First-principles data

We ran HISS on the (11-20) hexagonal LiBeAs surface [P63mc] (3.8 Å film) and found that its electron affinity is 2.4 eV.
We ran r2SCAN+rVV10 on the (11-20) trigonal BaMnP2S8 surface [P-3] (8.7 Å film) (remark: doubtful: the cell isn't fully relaxed) and found that its electron affinity is 5.9 eV.
We ran DFT-LDA on the (100) tetragonal Cs2MoOBr5 surface [I4mm] (7.5 Å film) and found that its electron affinity is 4.9 eV.
When the (100) orthorhombic Na2PtSe2 surface [Cmc21] (7.4 Å film) is calculated with hybrid DFT (HSE06), the electron affinity is 3.2 eV.
We ran r2SCAN+D4 on the (010) orthorhombic CdZn2Te3 surface [Imm2] (19.7 Å film) and found that its electron affinity is 3.6 eV.
We ran hybrid DFT (HSE06) on the (110) orthorhombic InCu3O2 surface [Cmce] (11.4 Å film) and found that its electron affinity is 3.8 eV.
When the (100) surface of TlSbF6 [C2/m] (15.3 Å film) is calculated with hybrid DFT (HSE06), the electron affinity is 3.9 eV.
We ran HISS+SOC on the (010) orthorhombic CdZn2STe2 surface [Imm2] (12.8 Å film) and found that its electron affinity is 3.7 eV.
When the (110) zircon-type TmVO4 surface (5.0 Å film) is calculated with DFT (r2SCAN), the electron affinity is 6.2 eV.
When the (101) tetragonal RbAuS2 surface [P4/mbm] (14.5 Å film) is calculated with optB88-vdW, the electron affinity is 3.4 eV.
We ran DFT (r2SCAN) on the (110) surface of K2NiO2 [I4/mmm] (11.1 Å film) and found that its electron affinity is 2.5 eV.
When the (100) monoclinic NaO2Cl surface [C2/c] (14.5 Å film) is calculated with HSE12, the electron affinity is 1.4 eV.